Simulation summary

DyLaO5S2Ti2 in Cmmm, No. 65 by r2SCAN → bulk elastic modulus 126 GPa
MgZn2-type Os2Sc by r2SCAN → bulk elastic modulus 252 GPa